Simulation summary

Calculations on Lu₂ZrO₈Se (I-4) with r²SCAN yield an average volume per atom of 11.9 Å³ per atom. Calculations on Cs2AgAs2O7 (Cm) with r²SCAN yield an average volume per atom of 19.8 Å³ per atom. Calculations on AuLiS₂ (C2/m) with HSE06+D3 yield an average volume per atom of 18.5 Å³ per atom. With r²SCAN, we obtain for MnV₂Sb₃ (P6₃/mmc) an average volume per atom of 21.1 Å³ per atom. With r2SCAN+D4, we obtain for AlPNCl5 (P-1) an average volume per atom of 26.4 Å³ per atom. With r²SCAN, we obtain for Ga₅Au₂Ag₃O₁₀ (R3m) an average volume per atom of 12.0 Å³ per atom. With r²SCAN, we obtain for GdMnRuH6 (F-43m) an average volume per atom of 9.1 Å³ per atom. With r2SCAN+D4, we obtain for Ta2Nb3Te10 (P-3m1) an average volume per atom of 27.7 Å³ per atom. Calculations on SrZn2P2 (P-3m1) with r²SCAN yield an average volume per atom of 20.5 Å³ per atom. With r²SCAN, we obtain for NiCoTa (Imma) an average volume per atom of 12.7 Å³ per atom. Calculations on GaMnF₃ (Cmcm) with r2SCAN+U yield an average volume per atom of 15.3 Å³ per atom. With PBE, we obtain for V₂CuO₄ (Fd-3m) an average volume per atom of 10.5 Å³ per atom.